With transition-state theory on rev-vdW-DF2//r2SCAN+rVV10, we obtain for the reaction Al-N-H* + Ti(NMe2)4 → Al-N-Ti(NMe2)3* + HNMe2 (next cycle's ligand exchange; following N-H* + AlMe3 → N-AlMe2* + CH4 and then N-AlMe2* + NH3 → N-AlMe(NH2)* + CH4 and then N-AlMe(NH2)* + NH3 → N-Al(NH2)2* + CH4; the grafted Al is bonded to one N and two NH2 of the surface) on (0001) surface of β-Si3N4 covered with NH2 (6.0 nm⁻²) and NH (6.0 nm⁻²) (in-plane supercell area of 1.50 nm²) (remark: r2SCAN+rVV10 missed its lab check on barriers) a log_10 k(100 °C) for barrier crossing by the adsorbed reactant (k in s⁻¹) of 4.9, a log_10 k(200 °C) for barrier crossing by the adsorbed reactant (k in s⁻¹) of 6.3, a log_10 k(300 °C) for barrier crossing by the adsorbed reactant (k in s⁻¹) of 7.3 and a log_10 k(400 °C) for barrier crossing by the adsorbed reactant (k in s⁻¹) of 8.0.
With PBEsol on r2SCAN geometries, we obtain for cobalt replacing iridium (Co_Ir) in AlIr in Pm-3m, #221 (remark: not checked against measurements; may not be converged with the cell's size) a solution energy of Co relative to bulk Co and bulk Ir of 0.49 eV.
Calculations on a Si dangling bond (backed by two O and one Si) with As in place of the Si near the interface of SiO2 on Si0.75Ge0.25(110) strained to Si (1.4 Å into the amorphous SiO2 from interface 1) with DFT-HSE06 (remark: one site in one model; shallow levels aren't counted) yield a stable charge state q for E_F anywhere in the Si0.75Ge0.25 band gap of 0.00 e.
With DFT-r2SCAN, we obtain for an In atom (bonded to 6 O; 2.77 Å from the defect) at interstitial H (charge -1; as a hydroxyl; nearest metals Zn at 2.4 Å, In at 2.8 Å, In at 2.9 Å, In at 3.0 Å and In at 3.1 Å) in amorphous In-Zn oxide (In:Zn = 2:1) (remark: such values missed their lab check, which had only other elements; a learned potential made the glass; metals trap two of the electrons, and in HSE06 such forms are almost never as stable as charge +1; the sign means little, as η is near 1) a ¹¹⁵In quadrupolar coupling constant C_Q of 289 MHz and an electric field gradient asymmetry parameter of 0.95.
With RPBE on r2SCAN geometries, we obtain for Ga_i diffusion in B2Ti in P6/mmm, #191 (remark: not checked against measurements) a migration barrier within the (001) plane of 2.85 eV, a 3D migration barrier of 3.05 eV, an energy cost of the true interstitial over the most stable form, where it replaces a host atom on its site of 2.47 eV and a migration barrier for purely interstitial diffusion, without occupying a host lattice site of 0.38 eV.
With collision-limit rate theory on PBE0-D3(BJ)//ωB97X-D3(BJ), we obtain for Ga(CH3O)F2 + CH3OH → Ga(CH3O)2F + HF (gas-phase protonolysis) (remark: the same calculation in ωB97M-V missed its lab check on rates; no saddle was found, and the real rate may be far lower) an upper bound on log10(k_∞/cm³ molecule⁻¹ s⁻¹) at 100 °C of -13.9, an upper bound on log10(k_∞/cm³ molecule⁻¹ s⁻¹) at 200 °C of -13.2, an upper bound on log10(k_∞/cm³ molecule⁻¹ s⁻¹) at 300 °C of -12.7 and an upper bound on log10(k_∞/cm³ molecule⁻¹ s⁻¹) at 400 °C of -12.4.
Calculations on a Ga atom (bonded to 5 O; to 4 O without the defect; 3.76 Å from the defect) at an O vacancy (charge 0; the missing O was bonded to 3 Ga; nearest metals Ga at 1.4 Å, Ga at 1.7 Å, Ga at 2.1 Å, Ga at 3.1 Å and Ga at 3.6 Å) in a-InGaO (In:Ga = 1:5) with HSE06 on r2SCAN geometries (remark: such values missed their lab check; a learned potential made the glass) yield a nuclear quadrupole coupling constant C_Q of ⁷¹Ga of -16.6 MHz.
With DFT-r2SCAN, we obtain for calcium replacing beryllium (Ca_Be) in α-BeO a shortest Ca–O separation, defect charge +1 of 2.04 angstrom, a distance of the Ca atom from the lattice site, charge +1 of 0.16 angstrom, a shortest Ca–O separation, defect charge 0 of 2.05 angstrom, a distance of the Ca atom from the lattice site, charge 0 of 0.04 angstrom, a shortest Ca–O separation, defect charge -2 of 2.06 angstrom and a distance of the Ca atom from the lattice site, charge -2 of 0.16 angstrom.
With r2SCAN+rVV10, we obtain for a single In adatom on bare α-quartz SiO2(0001), closed by siloxane bridges a nearest-neighbour distance to O at the preferred adsorption site of 3.05 angstrom, a height h at the preferred adsorption site, above the top atom of the clean surface of 2.59 angstrom, a Bader charge in the ground-state adsorption site of 0.08 e and an adatom spin moment magnitude (Hirshfeld) at the preferred adsorption site of 0.84 μ_B.
With DFT-PBEsol, we obtain for Si at the fcc Cu Σ7(111) twist grain boundary (A = 1.16 nm² per solute) (remark: the same calculation in r2SCAN missed its lab check) an E_seg at the most favorable segregation site, relative to a substitutional site in bulk Cu (negative if bound) of -0.12 eV.
With PBEsol ΔSCF on r2SCAN+rVV10 geometries, we obtain for a surface Al atom (bonded to 9 Al, and to W of the adsorbate; 0.1 Å below the adsorbate-free surface's top heavy atom) beside intact adsorbed WCl5 on pristine Al(111) (areal coverage of 0.91 per square nanometer) (remark: its lab check passed, but had no case like this; may be in another magnetic state) an Al 2p3/2 binding energy (referenced to the Fermi level, calibrated to one measured line) of 72.22 eV and an Al 2p3/2 binding energy shift relative to the substrate peak of -0.42 eV.
Calculations on Au on Ge's site in zinc-blende GeSi in F-43m (ordered model, charge +1) with PBEsol (partly with r2SCAN force constants) + T-matrix (remark: not checked against measurements; rough, as its electronic state depends on the k-points; the real, disordered material conducts heat much less well; the force constants are rough) yield a lowest phonon resonance frequency (sharp or broad resonance) in the scattering phase shifts of 1.2 THz.